DFT results

DFT-LDA predicts that Al6 Sc2 Ti1 (space group I41/amd) has a dimensionless spin-fluctuation-mediated repulsion μₛ of 0.26.